VRu3 [Pm-3m] was studied in DFT (PBEsol), where its volume equals 13.3 Å³ per atom.

Within DFT (PBEsol), La2ZrScGe2 [Immm, No. 71] (at p = 4 GPa) is found to have a volume of 23.3 Å³ per atom.